First-principles data

Formula  Case  Method  Remark  Result
Ir(111)/Si-terminated 3C-SiC(111) coincidence interface containing O  one solute atom per 0.77 nm², matched at 4:3 surface cells, rotated by 30°, SiC strained by 1.9% and 1.9%  r²SCAN  not checked against measurements; an idealized interface, with no sites tried inside the SiC; the conductor would break within itself first  E_seg^FS, solute from a bulk substitutional site in Ir to the Ir fracture surface (negative = binding) -3.75 eV
Cl impurity at the Σ7 (321)[-111] symmetric tilt grain boundary of face-centered cubic Ir  one solute atom per 0.83 nm²  r²SCAN  not checked against measurements  E(solute at its most stable site on either fracture surface) − E(solute on a substitutional site in bulk Ir) -6.97 eV